First-principles data

vdW-DF-cx run on NaAuSe2 (P21/c, no. 14), (010) face, 16.7 Å film finished: ionisation energy = 4.64 eV